monoclinic ZrO2 (P21/c), interstitial H next to interstitial H, charge +1, spin 1/2, about C1 symmetry, nucleus: Zr with 7 O at 2.07 to 2.27 Å, 3.25 Å from the atom with the most spin by DD-PBE0 on HSE06 geometries (remark: not checked against measurements; this charge is never the stable one) -> ⁹¹Zr quadrupole coupling constant CQ -16.3 MHz